Crystal  Space group  Functional  Result
KAsTeO6  P312, no. 149  r²SCAN  K 3p orbital occupancy per atom 6.0; VBM-referenced center of mass of the occupied K 3p partial DOS -9.91 eV; As 4s orbital occupancy per atom 0.7; VBM-referenced center of mass of the occupied As 4s partial DOS -8.98 eV; As 4p orbital occupancy per atom 1.2; VBM-referenced center of mass of the occupied As 4p partial DOS -4.73 eV
BaAgAu2Ga2  P-3m1, no. 164  r²SCAN  Ga 4s orbital occupancy per atom 1.5; occupied Ga 4s band centre relative to E_F -6.23 eV; Ga 4p orbital occupancy per atom 2.6; occupied Ga 4p band centre relative to E_F -2.98 eV